Relaxed structures from a DFT study of the reaction TiI4* → TiI3* + I* on Si-terminated C54-TiSi2(111) precovered with 17.6 H per nm²

They can include metastable forms and reference structures, such as a clean host or a free molecule. Learned potentials proposed many of the starting structures, and made any amorphous part.

A slab (H24Si48Ti24), relaxed in rev-vdW-DF2 with the first 30 atoms held:
96
Lattice="11.8869 0 0 -3.2621 11.4608 0 0 0 27.5" pbc="T T F"
Si 0.07 2.651 6
Si 6.014 2.651 6
Si 2.945 6.471 6
Si 8.889 6.471 6
Si -0.123 10.292 6
Si 5.82 10.292 6
Si 3.042 1.896 6.934
Si 8.986 1.896 6.934
Si -0.026 5.716 6.934
Si 5.917 5.716 6.934
Si 2.849 9.536 6.934
Si 8.792 9.536 6.934
Ti 5.072 0.384 7.256
Ti 11.016 0.384 7.256
Ti 2.004 4.204 7.256
Ti 7.947 4.204 7.256
Ti -1.065 8.024 7.256
Ti 4.879 8.024 7.256
Ti -0.968 3.448 8.19
Ti 4.975 3.448 8.19
Ti 1.907 7.269 8.19
Ti 7.85 7.269 8.19
Ti -1.162 11.089 8.19
Ti 4.782 11.089 8.19
Si 1.062 1.936 8.512
Si 7.005 1.936 8.512
Si 3.937 5.757 8.512
Si 9.88 5.757 8.512
Si 0.868 9.577 8.512
Si 6.812 9.577 8.512
Si 4.03 1.197 9.427
Si 9.961 1.197 9.429
Si 0.937 5.023 9.408
Si 6.881 5.007 9.436
Si -2.099 8.821 9.43
Si 3.825 8.833 9.402
Si 2.897 3.44 9.7
Si 8.828 3.429 9.707
Si -0.135 7.238 9.723
Si 5.798 7.281 9.722
Si 2.702 11.071 9.677
Si 8.693 11.083 9.711
Si -0.035 2.638 10.639
Si 2.844 6.527 10.578
Si 8.816 6.45 10.724
Si -0.274 10.3 10.728
Si 5.804 10.338 10.652
Si 5.839 2.673 10.756
Ti 7.881 1.104 10.925
Ti 1.788 8.799 10.92
Ti 2.036 1.188 11.02
Ti -1.034 4.942 10.981
Ti 4.824 5.004 10.964
Ti 7.809 8.774 11.044
Ti 4.955 0.338 11.92
Ti 10.906 0.443 11.876
Ti 1.772 4.199 11.886
Si 3.716 10.279 11.94
Ti 7.753 4.117 11.959
Ti -1.079 8.033 11.958
Ti 4.904 8.009 12.027
Si 9.671 2.614 12.051
Si 6.761 6.395 12.15
Si 3.87 2.815 12.279
Si -2.255 10.415 12.307
H 3.263 1.01 12.423
Si 1.204 6.723 12.352
H -0.164 4.399 12.491
H 9.09 8.621 12.457
Si 3.575 5.868 13.133
Si 7.018 1.712 13.208
Si 1.084 9.419 13.238
Si 6.87 9.669 13.219
Si 1.11 1.811 13.26
H 9.021 3.477 13.27
H 7.534 5.529 13.289
Si -0.899 5.9 13.277
H 6.714 3.265 13.442
H 5.919 7.153 13.354
H 3.696 7.445 13.406
H 5.268 9.326 13.414
H 6.589 11.221 13.399
H 11.431 1.53 13.469
H -0.41 9.006 13.53
H 0.886 10.979 13.512
H 5.576 1.167 13.561
H 1.038 3.375 13.562
H -1.698 7.283 13.586
H 4.031 2.775 13.779
H -2.061 10.404 13.805
H 7.693 1.344 14.496
H 3.915 5.452 14.545
H 1.702 9.019 14.544
H 1.664 1.363 14.579
H 7.372 9.277 14.579
H -0.682 5.417 14.673
